* hydroxylated (101) surface of α-cristobalite SiO₂, 4.9 OH nm⁻², all single silanols, reaction O-SiMe2(NMe2)* + OH → O-SiMe2(NMeCH2)* + H2O (hydrogen abstraction by a radical; following O-H* + SiMe2(NMe2)2 → O-SiMe2(NMe2)* + HNMe2; the grafted Si is bonded to one O of the surface), 1.63 nm² simulation cell: ωB97M-V//r2SCAN+rVV10 (remark: not checked against measurements; no saddle was found) ΔE‡_overall, largest rise from any state to a subsequent one, desorption step included 0.23 eV